With DD-PBE0 on HSE06 geometries, we obtain for a substitutional N impurity at the O site next to an Al vacancy in theta-Al₂O₃ (charge +1, spin 1/2, on the Al site with 4 O at a mean 1.77 Å and the O site with 3 Al at a mean 1.83 Å, about C1 symmetry, nucleus: O with 4 Al at 1.87 to 2.00 Å, 2.34 Å from the atom with the most spin) an isotropic ¹⁷O hyperfine coupling a of -11.2 MHz, an axial ¹⁷O hyperfine coupling b (A∥ = a + 2b) of -4.06 MHz, a quadrupole coupling eQVzz/h of ¹⁷O of 2.48 MHz and a net spin on the atom (in its Voronoi cell) of 0.020 electrons.

With PBEsol on HSE06 geometries, we obtain for Ti on Si's site next to interstitial O in 4H-SiC [P63mc] (4H polytype, charge +1, spin 1/2, on the quasi-cubic site of Si, about Cs symmetry, nucleus: O with 1 C at 1.37 Å, 1 Si at 1.69 Å and 1 Ti at 1.93 Å, part of the defect, 1.37 Å from the atom with the most spin) an isotropic ¹⁷O hyperfine coupling a of -0.24 MHz, an axial ¹⁷O hyperfine coupling b (A∥ = a + 2b) of -9.53 MHz, a quadrupole coupling eQVzz/h of ¹⁷O of 8.24 MHz and a net spin on the atom (in its Voronoi cell) of 0.059 electrons.

With PBEsol on HSE06 geometries, we obtain for a substitutional S impurity at the O site next to a substitutional Zr impurity at the Hf site in monoclinic HfO₂ (charge +1, spin 1/2, on the O site with 3 Hf at a mean 2.08 Å, about C1 symmetry, nucleus: O with 3 Hf at 2.08 to 2.14 Å, 2.58 Å from the atom with the most spin) (remark: this charge is never the stable one) an isotropic ¹⁷O hyperfine coupling a of -4.53 MHz, an axial ¹⁷O hyperfine coupling b (A∥ = a + 2b) of -5.46 MHz, a quadrupole coupling eQVzz/h of ¹⁷O of -1.12 MHz and a net spin on the atom (in its Voronoi cell) of 0.035 electrons.

With PBEsol on HSE06 geometries, we obtain for a substitutional Y impurity at the Hf site next to interstitial H in ordered Hf₀.₅Zr₀.₅O₂ [Pc] (polar orthorhombic phase, Hf and Zr in alternate (001) planes, charge -1, spin 1/2, about C1 symmetry, nucleus: O with 2 Zr at 2.11 to 2.30 Å and 2 Hf at 2.13 to 2.20 Å, 2.3 Å from the atom with the most spin) (remark: this charge is never the stable one) an isotropic ¹⁷O hyperfine coupling a of -5.62 MHz, an axial ¹⁷O hyperfine coupling b (A∥ = a + 2b) of -2.93 MHz, a quadrupole coupling eQVzz/h of ¹⁷O of -1.17 MHz and a net spin on the atom (in its Voronoi cell) of 0.030 electrons.

Calculations on a substitutional Ag impurity at the Ga site in β-Ga₂O₃ (charge 0, spin 1, on the Ga site with 6 O at a mean 2.00 Å, about Cs symmetry, nucleus: O with 3 Ga at 1.86 to 2.05 Å and 1 Ag at 2.18 Å, 2.18 Å from the atom with the most spin, mean of 2 alike) with PBEsol on HSE06 geometries yield an isotropic ¹⁷O hyperfine coupling a of -24.4 MHz, an axial ¹⁷O hyperfine coupling b (A∥ = a + 2b) of -13.0 MHz, a quadrupole coupling eQVzz/h of ¹⁷O of -2.15 MHz and a net spin on the atom (in its Voronoi cell) of 0.158 electrons.

Calculations on a substitutional Bi impurity at the Zr site in baddeleyite (ZrO₂) (charge 0, spin 1/2, about C1 symmetry, nucleus: O with 3 Zr at 2.13 to 2.26 Å and 1 Bi at 2.35 Å, 2.35 Å from the atom with the most spin) with HSE06 (remark: this charge is never the stable one) yield an isotropic ¹⁷O hyperfine coupling a of -27.4 MHz, an axial ¹⁷O hyperfine coupling b (A∥ = a + 2b) of -9.82 MHz, a quadrupole coupling eQVzz/h of ¹⁷O of -2.05 MHz, a field-gradient asymmetry η of 0.20, a net spin on the atom (in its Voronoi cell) of 0.062 electrons and a net s spin on the atom (in its PAW sphere) of 0.004 electrons.

Calculations on Al on Ti's site next to interstitial H in rutile TiO2 [P42/mnm] (charge +1, spin 1/2, about C1 symmetry, nucleus: O with 1 Al at 1.94 Å and 2 Ti at 2.14 to 2.16 Å, with the most spin) with PBEsol on HSE06 geometries yield an isotropic ¹⁷O hyperfine coupling a of -22.1 MHz, an axial ¹⁷O hyperfine coupling b (A∥ = a + 2b) of -80.0 MHz, a quadrupole coupling eQVzz/h of ¹⁷O of -7.12 MHz and a net spin on the atom (in its Voronoi cell) of 0.549 electrons.

With HSE06, we obtain for Ga on Mg's site next to a vacancy of Mg in MgO [Fm-3m] (charge 0, spin 1/2, about Cs symmetry, nucleus: O with 6 Mg at 2.08 to 2.14 Å, 2.93 Å from the atom with the most spin) (remark: HSE06, which gave the structure, may spread the hole too far) an isotropic ¹⁷O hyperfine coupling a of -2.66 MHz, an axial ¹⁷O hyperfine coupling b (A∥ = a + 2b) of -5.67 MHz, a quadrupole coupling eQVzz/h of ¹⁷O of -0.82 MHz, a field-gradient asymmetry η of 0.54, a net spin on the atom (in its Voronoi cell) of 0.031 electrons and a net s spin on the atom (in its PAW sphere) of 0.001 electrons.